First-principles data

Zr2Cu2GeSi (Cmcm)
functional: r2SCAN
modulus of rigidity (G): 93 GPa
tensile modulus: 229 GPa

Ta4AuC3 (P63/mmc)
functional: r2SCAN
formation energy per atom: -0.59 eV per atom